Simulation summary

## HgIn4P4S (space group R3m)
revTPSS results
hole mass (harmonic mean over directions): 0.140 m_e

## Cd3 Pb1 S3 Se1 (space group #8)
DFT (r2SCAN) results
hole mass (harmonic mean over directions): 0.878 m_e
shear modulus (Hill average): 12.12 GPa
Young's modulus (Hill average): 32.87 GPa
energy of mixing from PbCd3S4 and PbCd3Se4 in the Cm structure: -0.488 meV/atom
Poisson's ratio (Hill average): 0.357
longitudinal speed of sound in a polycrystal: 3.136 km/s

## ordered Ba₀.₂Sr₀.₈O (space group #12)
DFT-PBEsol results
hole mass (harmonic mean over directions): 1.412 m_e
shear modulus (Hill average): 52.96 GPa
Young's modulus (Hill average): 132.5 GPa
Poisson's ratio (Hill average): 0.251
longitudinal speed of sound in a polycrystal: 5.450 km/s

## H1 Na2 P1 Zn1 (space group #11)
DFT (r2SCAN) results
remark: doubtful
hole mass (harmonic mean over directions): 0.464 m_e

## Cu1 Li5 O4 (space group #12)
PBEsol+U+D3(BJ) results
remark: doubtful
hole mass (harmonic mean over directions): 3.111 m_e

## Ga1 Hg1 Na1 O4 Zn1 (space group #82)
DFT (r2SCAN) results
hole mass (harmonic mean over directions): 0.633 m_e
energy of mixing from NaHg2GaO4 and NaZn2GaO4 in the I-42m structure: -15.02 meV/atom

## Pd3 S8 V2 (space group #164)
r²SCAN+D3(BJ)-ATM results
hole mass (harmonic mean over directions): 1.134 m_e

## ordered Ga₀.₈Al₀.₂P₀.₂Sb₀.₈ (space group #44)
DFT (r2SCAN) results
hole mass (harmonic mean over directions): 0.102 m_e

## As2 O1 S1 Se1 (space group #12)
SOGGA results
hole mass (harmonic mean over directions): 0.606 m_e

## Ca2 Ge1 S4 (space group #70)
DFT (LDA) results
hole mass (harmonic mean over directions): 0.841 m_e

## BaSrBiAt (space group R3m)
rMS-RPBEl results
hole mass (harmonic mean over directions): 0.447 m_e

## Hf1 Pt2 S2 Se4 (space group #12)
GLLB-SC results
hole mass (harmonic mean over directions): 0.699 m_e

## O1 Sb1 Se1 (space group #5)
rev-vdW-DF2 results
hole mass (harmonic mean over directions): 0.658 m_e

## Ba1 K1 Sb1 (space group #194)
DFT (r2SCAN) results
hole mass (harmonic mean over directions): 0.208 m_e

## boron monoselenide (BSe) (space group #42), two-dimensional crystal, 2 layers
DFT (LDA) results
remark: doubtful: the result may owe much to the strain of another method's geometry
hole mass (harmonic mean over directions): 6.031 m_e

## MgTl2SiTe2Se2 (space group C2)
DFT (r2SCAN) results
hole mass (harmonic mean over directions): 0.511 m_e
shear modulus (Hill average): 12.00 GPa
Young's modulus (Hill average): 30.25 GPa
energy of mixing from MgTl2SiTe4 and MgTl2SiSe4 in the I-42m structure: 6.456 meV/atom
Poisson's ratio (Hill average): 0.261
longitudinal speed of sound in a polycrystal: 2.481 km/s

## ordered Ba₁.₅Sr₀.₅SH₂ (space group #8)
DFT-PBEsol results
hole mass (harmonic mean over directions): 0.586 m_e
shear modulus (Hill average): 21.44 GPa
Young's modulus (Hill average): 54.26 GPa
highest zone-centre vibration of the computed cell: 807.2 cm⁻¹
energy of mixing from Ba2SH2 and Sr2SH2 in the P-3m1 structure: 9.228 meV/atom
Poisson's ratio (Hill average): 0.265

## ordered BaAl₁.₅Ga₀.₅Se₄ (space group #6)
AM05 results
hole mass (harmonic mean over directions): 0.821 m_e

## O6 Pb3 Sn1 (space group #148)
DFT-PBEsol results
hole mass (harmonic mean over directions): 1.517 m_e
shear modulus (Hill average): 50.26 GPa
Young's modulus (Hill average): 130.0 GPa
elastic constant C11: 190.4 GPa
elastic constant C12: 97.70 GPa

## Cl3 I1 N1 V1 (space group #2), two-dimensional crystal, 1 layer
HLE17 results
remark: doubtful
hole mass (harmonic mean over directions): 1.961 m_e

## InSb3S6 (space group Cmc21), sheet, 1 layer
r²SCAN+D3(BJ) results
remark: doubtful: two programs disagree under rVV10
hole mass (harmonic mean over directions): 1.469 m_e

## ordered Pb₂MgGeSe₀.₅S₃.₅ (space group #42)
DFT (r2SCAN) results
remark: doubtful
hole mass (harmonic mean over directions): 0.212 m_e

## Ga2AlBAs4 (space group R3m)
DFT (r2SCAN) results
hole mass (harmonic mean over directions): 0.143 m_e

## Ag1 Au3 In4 O8 (space group #166)
DFT (r2SCAN) results
hole mass (harmonic mean over directions): 0.518 m_e
energy of mixing from AgInO2 and AuInO2 in the R-3m structure: -11.26 meV/atom

## In1 S3 Sc1 (space group #11)
DFT (LDA) results
hole mass (harmonic mean over directions): 0.651 m_e

## Hf2 N2 Se1 (space group #71)
DFT (LDA) results
hole mass (harmonic mean over directions): 0.277 m_e

## N5 Sc4 Y1 (space group #12)
DFT (r2SCAN) results
hole mass (harmonic mean over directions): 0.356 m_e

## ordered Ga₀.₁₂₅Al₀.₈₇₅Sb₀.₂₅As₀.₇₅ (space group #25)
DFT-PBEsol results
hole mass (harmonic mean over directions): 0.199 m_e
energy of mixing from GaAl7As8 and GaAl7Sb8 in the Pmm2 structure: 35.22 meV/atom

## Pb3Hg3SeS5 (space group Cm)
DFT-PBEsol results
hole mass (harmonic mean over directions): 0.899 m_e

## Ba2 O9 Pb1 Zr3 (space group #5)
DFT-PBEsol results
remark: doubtful
hole mass (harmonic mean over directions): 1.421 m_e

## Ge2BiSb3Se8 (space group Pm)
rev-vdW-DF2 results
remark: doubtful: the gap is so narrow that the bands may be inverted
hole mass (harmonic mean over directions): 0.193 m_e

## Al1 Sc3 Se4 Te2 (space group #5)
rVV10 results
hole mass (harmonic mean over directions): 0.240 m_e